Computed values

Formula  Space group  Case  Theory  Remark  E<sub>form</sub> [eV]
In<sub>3</sub>Sc<sub>2</sub>YN<sub>6</sub>  P4/mmm  neutral vacancy on the nitrogen sublattice (next to 6 In), 48-atom cell, from the pure elements  DFT-PBEsol  doubtful  1.2